DFT results

When the reaction C4H10N* + H2O → BuNH2 + OH* at a full inhibitor layer of butylamine (bound by BuNH2 → C4H10N* + ½ H2; 2.5 per nm²) on clean (0001) facet of Ru (1.57 nm² cell, gas at 10 Pa) is calculated with transition-state theory on optB88-vdW//r2SCAN+rVV10 (remark: r2SCAN+rVV10 missed its lab check on layers' densities and losses), the Arrhenius activation energy for product desorption into the gas phase at 250 °C is 1.21 eV and the log10 of the rate coefficient for desorption of the gaseous product in s⁻¹ at 250 °C is 6.1.

We ran RPBE-D3//r2SCAN+rVV10 on AlMe3 adsorbed on GaN(0001), with three Cl for every four top Ga atoms (coverage 0.95 per nm², intact) (remark: not checked against measurements; the slab has an unscreened polarization field; counts from the monomer, though the vapour can be largely dimers; at best metastable, as a reacted form is lower in r2SCAN+rVV10; a bond of the surface opens) and found that its energy of adsorption, negative when adsorption is favorable is -0.73 eV.